DFT results

crystal & space group & case & theory & result \\
\hline
NbSnPtS6 & P3m1 & Ta substituting for Pt, 1 in 4 & OFR2 & N(E) within ~0.4 eV of E$_{F}$ 0.349 states/eV per atom \\
Nb5Co5RuPt & Imm2 & - & HSE06 & N(E) within ~0.4 eV of E$_{F}$ 0.535 states/eV per atom; spin polarisation in the vicinity of the Fermi level 18.04 %; maximum spin magnetic moment on a single atom 1.904 μB \\
Al$_{5}$Y$_{4}$La & #123 & - & v2-sregTM & N(E) within ~0.4 eV of E$_{F}$ 0.453 states/eV per atom \\
La$_{2}$MgSr$_{8}$Ba & #44 & - & r²SCAN & N(E) within ~0.4 eV of E$_{F}$ 1.526 states/eV per atom; mixing energy relative to BaSr$_{4}$La and Sr$_{4}$MgLa in the Amm2 structure 8.100 meV/atom \\